Simulation summary

formula  case  theory  remark  result
bare Ru(0001)  band of the antisymmetric N-H stretch of NH2 bonded to two Ru (one mode per cell) at the reacting site before the step NH2* → NH* + H* (earlier: NH2 is adsorbed alone), 1.0 nm² cell  DFT-PBEsol  -  average bond length for the stretching mode 1.027 Å
β-Si3N4(0001) with 6.0 NH2 and 6.0 NH per nm²  band of the antisymmetric N-H stretch of weakly hydrogen-bonded NH2 bonded to Si (5 modes per cell) at the reacting site before the step N-MoF5* + N2H4 → N-MoF4(NHNH2)* + HF (earlier: MoF6 binds at N-H and loses F as HF; one surface proton had also moved), 1.5 nm² cell  DFT-PBEsol  -  average bond length for the stretching mode 1.021 Å
a-SiO2 terminated by OH at an areal density of 4.1 nm⁻²  band of the Si-O stretch of OH bonded to Mo and Si (one mode per cell) at the reacting site before the step O-H* + O-MoCl4* → (O)2MoCl3* + HCl (earlier: MoCl5 binds at O-H and loses Cl as HCl), cell area 1.5 nm²  rev-vdW-DF2  one small patch, and a learned potential made the glass  average bond length for the stretching mode 1.678 Å
bare Mo(110)  band of the Si-H stretch of SiH bonded to three Mo (one mode per cell) at the reacting site after the step SiH4 → SiH3* + H*, 1.1 nm² cell  DFT-PBEsol  the product may have lower forms  average bond length for the stretching mode 1.500 Å
a-InGaZnO4 terminated by OH at an areal density of 6.9 nm⁻²  band of the O-H stretch of hydrogen-bonded OH bonded to Ga (one mode per cell) at the reacting site after the step O-SnMe3* + H2O → O-SnMe2(OH)* + CH4 (earlier: SnMe4 binds at O-H and loses Me as CH4), cell area 1.2 nm²  rev-vdW-DF2  one small patch, and a learned potential made the glass; the product may have lower forms  average bond length for the stretching mode 0.992 Å
H-passivated Si(100)-2×1 surface made up of H–Si–Si–H dimers  band of the C-C stretch of CH3 bonded to C (mixed with the N-C stretch of CH2 bonded to C and N; Si-N stretch of N bonded to two C and Si; the lower in wavenumber of 2 such; one mode per cell) at the reacting site after the step Si-H* + Hf(NEtMe)4 → Si-NEtMe* + HfH(NEtMe)3, cell area 1.2 nm²  DFT-PBEsol  the product may have lower forms  average bond length for the stretching mode 1.519 Å
Ge(100)-(2×1), with one OH and one H on each dimer, and every OH on the same side of the row  band of the antisymmetric Hf-N stretch of N bonded to two C and Hf (mixed with the N-C stretch of CH2 bonded to C and N; rock of CH3 bonded to N; one mode per cell) at the reacting site after the step O-H* + Hf(NEtMe)4 → O-Hf(NEtMe)3* + HNEtMe, 1.3 nm² cell  r2SCAN+rVV10  the product may have lower forms  average bond length for the stretching mode 2.050 Å; Cartesian spring constant between the bonded atoms along the internuclear axis 16.7 eV/Å²; contribution of the assigned motion to the band 32 %
(0001)-oriented α-Al2O3 with a hydroxylated surface (15.3 bridging OH sites/nm²)  band of the Al-O stretch of O bonded to two Al and Hf (mixed with the bend of CH bonded to two C; one mode per cell) at the reacting site after the step O-H* + Hf(MeCp)2Me(OMe) → O-Hf(MeCp)2(OMe)* + CH4, cell area 1.4 nm²  r2SCAN+rVV10  the product may have lower forms  average bond length for the stretching mode 1.811 Å; Cartesian spring constant between the bonded atoms along the internuclear axis 9.1 eV/Å²; contribution of the assigned motion to the band 21 %